First-principles data

Calculations on the (010) surface of MgCd2SSe2 in Immm (11.0 Å film) with BLYP (remark: doubtful: it includes the strain energy of another functional's geometry) yield a specific surface energy of 0.09 J m-2.